orthorhombic scandium iron carbide Sc3FeC3 (space group Cmcm, no. 63), Os incorporated on the Fe sublattice (Os_{Fe}), substitution level 1/4 / GGA-PBEsol (remark: doubtful) / substitution energy E_sub -0.12 eV
cubic CaSiO3 perovskite (space group Pm-3m, no. 221), W incorporated on the Ca sublattice (W_{Ca}), substitution level 1/8 / WC (remark: doubtful: it includes the strain energy of another functional's geometry) / substitution energy E_sub 11.70 eV
orthorhombic CaSr2NAs (space group Imma, no. 74), Bi incorporated on the As sublattice (Bi_{As}), substitution level 1/8 / r²SCAN+SOC / substitution energy E_sub 0.49 eV
rhombohedral silver nickel telluride AgNiTe2 (space group R-3m, no. 166), Mg incorporated on the Ag sublattice (Mg_{Ag}), substitution level 1/7 / HSE / substitution energy E_sub -0.94 eV
La2Pt4SnSi3 (space group C222), Ge substituting for Si (5-fold site), 1 in 9 / GGA-PBEsol / substitution energy E_sub 0.38 eV
monoclinic lanthanum platinum germanide La2Pt2Ge3 (space group P21/m, no. 11), Si incorporated on the Ge sublattice (Si_{Ge}) (3-fold site), substitution level 1/12 / HSE / substitution energy E_sub 0.04 eV
tetragonal intermetallic Nb3Au2 (space group I4/mmm, no. 139), Cr incorporated on the Au sublattice (Cr_{Au}), substitution level 1/10 / r²SCAN+rVV10 / substitution energy E_sub 1.18 eV
triclinic indium gallium phosphide InGaP2 (space group P1, no. 1), Fe incorporated on the Ga sublattice (Fe_{Ga}) (site 1 of 2), substitution level 1/8 / SevenNet-0+D3(BJ) (machine-learned potential) / substitution energy E_sub 0.68 eV
hexagonal vanadium sulfide VS2 (space group P63mc, no. 186), Bi incorporated on the vanadium sublattice (Bi_{V}), substitution level 1/8 / DFT-LDA (remark: doubtful: it includes the strain energy of another functional's geometry) / substitution energy E_sub 5.65 eV
orthorhombic Ag2GeS3 (space group Cmc21, no. 36), Se incorporated on the S sublattice (Se_{S}) (next to 1 Ge), substitution level 1/24 / DFT-LDA (remark: doubtful: it includes the strain energy of another functional's geometry) / substitution energy E_sub 0.40 eV
cubic In2Ge2O7, Sr incorporated on the In sublattice (Sr_{In}), substitution level 1/8 / mBEEF (remark: doubtful: it includes the strain energy of another functional's geometry) / substitution energy E_sub -1.18 eV
hexagonal magnesium silicide Mg9Si5 (space group P63/m, no. 176), Ca incorporated on the Mg sublattice (Ca_{Mg}) (4-fold site), substitution level 1/18 / r²SCAN / substitution energy E_sub -0.59 eV
LiH2SeI (space group Pmma), Sb substituting for Se, 1 in 8 / DFT-LDA (remark: doubtful: it includes the strain energy of another functional's geometry) / substitution energy E_sub 2.09 eV
Ca3Cu2Ni2As4 (space group P-3m1), La substituting for Ca (next to 6 As and 6 Cu), 1 in 9 / HSE / substitution energy E_sub -0.79 eV
M-YTaO4 (space group C2/c), Mo substituting for Y, 1 in 8 / r²SCAN+D3(BJ)-ATM / substitution energy E_sub 7.42 eV
monoclinic scandium indium aluminum nitride ScIn2AlN4 (space group P2/m, no. 10), As incorporated on the N sublattice (As_{N}) (next to 2 Al, 3 In and 1 Sc), substitution level 1/16 / GGA-PBEsol / substitution energy E_sub 3.14 eV
monoclinic Sn2Si3C2Ge3 (space group C2, no. 5), Al incorporated on the Sn sublattice (Al_{Sn}), substitution level 1/6 / HSE (remark: doubtful: it includes the strain energy of another functional's geometry) / substitution energy E_sub -0.33 eV
triclinic cadmium mercury sulfide Cd2HgS3 (space group P1, no. 1), Cu incorporated on the Cd sublattice (Cu_{Cd}) (site 2 of 3), substitution level 1/12 / HSE (remark: doubtful: it includes the strain energy of another functional's geometry) / substitution energy E_sub 1.85 eV
orthorhombic magnesium tungsten oxide MgW2O6 (space group Pmn21, no. 31), Sr incorporated on the Mg sublattice (Sr_{Mg}), substitution level 1/4 / HSE / substitution energy E_sub -1.45 eV
Sc3Pd2 (space group R-3), Lu substituting for Sc (10-fold site), 1 in 18 / GGA-PBEsol / substitution energy E_sub 0.05 eV
cubic intermetallic TaCr2 (space group Fd-3m, no. 227), Mo incorporated on the Ta sublattice (Mo_{Ta}), substitution level 1/8 / DFT-LDA (remark: doubtful: it includes the strain energy of another functional's geometry) / substitution energy E_sub 0.68 eV
rhombohedral magnesium zinc oxide MgZn4O5 (space group R3m, no. 160), Cl incorporated on the O sublattice (Cl_{O}) (site 2 of 5), substitution level 1/20 / r²SCAN (remark: doubtful) / substitution energy E_sub 2.76 eV
hexagonal cobalt silicide Co5Si3 (space group P63/mcm, no. 193), Al incorporated on the Co sublattice (Al_{Co}) (8-fold site), substitution level 1/20 / PET-OMat-S (machine-learned potential) / substitution energy E_sub 0.47 eV
tetragonal ZnCuAgGeTe4 (space group I-4, no. 82), Pb incorporated on the Ag sublattice (Pb_{Ag}), substitution level 1/4 / WC (remark: doubtful: it includes the strain energy of another functional's geometry) / substitution energy E_sub 0.42 eV